r2SCAN run on hexagonal EuCuAs (europium copper arsenide) [P63/mmc, no. 194] finished: energy of formation = -1.0 eV/atom
HSE06 run on rhombohedral Pb2LaSbO6 [R3, no. 146] finished: volume = 16 Å³/atom
r2SCAN+D3 run on tetragonal La3GdO4Cl4 [P4mm, no. 99] finished: volume = 19 Å³/atom
r2SCAN run on tetragonal Mg2IrH5 (magnesium iridium hydride) [P4/nmm, no. 129] finished: density = 5.63 g/cm³, cohesive energy = 3.21 eV/atom
PBE run on orthorhombic LiEuTe (lithium europium telluride) [Pnma, no. 62] finished: net moment = 2.7 μB/atom
r2SCAN run on tetragonal CdAu2F8 (cadmium gold fluoride) [I4/m, no. 87] finished: energy of formation = -1.5 eV/atom
r2SCAN+U run on Cs2NiPdF6 [P4/mmm] finished: volume = 16 Å³/atom
r2SCAN run on BaAgTiRuO6 [P4mm] finished: net moment = 0.0 μB/atom